When Gd2GeSi in Amm2 (-0.8% (001) biaxial strain) is calculated with PBEsol, the calculated energy band gap is 0.00 eV. We ran HSE06@PBE on AlBNP in P-6m2 (at 4 GPa) and found that its calculated energy band gap is 1.17 eV. We ran HSE06@PBE on a sheet of WS2 and found that its calculated energy band gap is 2.49 eV. We ran r2SCAN on CuGaSi in P4/nmm (-4.5% biaxial strain in the (001) plane, other dimensions held) and found that its calculated energy band gap is 0.00 eV. When TiGeO4 in Pnc2 is calculated with HSE06, the calculated energy band gap is 4.06 eV. When BaZnAsF in P4/nmm (ε_[100] = -1.6%, uniaxial) is calculated with PBE+D4, the calculated energy band gap is 0.34 eV. When ThCo3 in R-3m (+1% (0001) biaxial strain) is calculated with r2SCAN, the calculated energy band gap is 0.00 eV. We ran HSE06@PBE on a sheet of MoW3Se8 (biaxial strain ε∥ = +1%) and found that its calculated energy band gap is 1.84 eV. We ran PBEsol on W3Mo2N5 in P-6m2 (+0.8% uniaxial strain along [11-20]) and found that its calculated energy band gap is 0.00 eV. We ran r2SCAN on NbW3O8 in P2/m and found that its calculated energy band gap is 0.00 eV. We ran WC on Hg4SeTe3 in P3m1 (on the lattice of Cd4SeTe3) and found that its calculated energy band gap is 0.00 eV. We ran LAK on VIr2TaO8 in Cmm2 and found that its calculated energy band gap is 0.43 eV. When In2AlB3N6 in P-6 is calculated with r2SCAN+rVV10, the calculated energy band gap is 2.36 eV. We ran PBE on Si3H in P-3m1 (-1% biaxial strain in the (0001) plane) and found that its calculated energy band gap is 0.86 eV. When Al2PAs in Pmn2_1 is calculated with r2SCAN+D3(BJ)-ATM, the calculated energy band gap is 1.72 eV. When Li3Fe3NiO8 in R-3m is calculated with PBEsol, the calculated energy band gap is 0.00 eV. When a sheet of WMoSe3Te (uniaxial strain of -0.75% in the sheet plane, transverse to the shortest primitive vector) is calculated with PBE, the calculated energy band gap is 1.30 eV. We ran HSE06+D3(BJ)-ATM on tetragonal SrRuO3 in I4/mcm and found that its calculated energy band gap is 0.00 eV. As measured, SrRuO3 (Pnma) has a band gap of 0 eV (a metal, no gap). When GeSiO4 in I4_1md (ε_[001] = +2.25%, uniaxial) is calculated with WC, the calculated energy band gap is 2.58 eV. When CrMoC2 in P4/mmm (cell parameters taken from CrTaC2) is calculated with revPBE, the calculated energy band gap is 0.00 eV. We ran HSE06@PBE on In2GaAlS6 in P-6m2 and found that its calculated energy band gap is 1.30 eV. When Bi3SbTe6 in Pm (+3% (001) biaxial strain) is calculated with PBE+D3(BJ) (remark: doubtful: the gap is so narrow that the bands may be crossed or inverted), the calculated energy band gap is 0.05 eV. When SnGe2O6 in C222 is calculated with LDA, the calculated energy band gap is 2.44 eV. When cubic CaSnO3 is calculated with r2SCAN (remark: doubtful), the calculated energy band gap is 2.60 eV. When CaSnO3 (perovskite, Pnma) is measured, the optical gap is 4.44 eV. We ran GW (G0W0 from PBE) on ScInN2 in P4/mmm and found that its calculated energy band gap is 1.40 eV. When a sheet of SnO (εxx = +4%, other strain components zero, x ∥ shortest lattice vector) is calculated with PBE, the calculated energy band gap is 2.69 eV. We ran PBE on Nb5C2N3 in R-3m and found that its calculated energy band gap is 0.00 eV. We ran PBE+D3(BJ) on anti-Ruddlesden-Popper Ca4Sb2O in I4/mmm (biaxially strained by +1.6% in the (001) plane, cell otherwise fixed) and found that its calculated energy band gap is 0.83 eV. When RbLi4La in P6/mmm (ε_[0001] = -1%, uniaxial) is calculated with PBEsol, the calculated energy band gap is 0.00 eV. We ran HSE06 on Ag2TaNbO6 in R3 and found that its calculated energy band gap is 3.20 eV. When Pt2Sb3 in P6_3/mmc is calculated with PBEsol, the calculated energy band gap is 0.00 eV. We ran HSE06@PBE on CaMgOS in Pm (ordering with Pm symmetry, 67% of pairs unlike) (remark: doubtful: the cells may differ in a second way, such as a distortion that only some of them made, so their differences needn't come from the stated change) and found that its calculated energy band gap is 3.68 eV.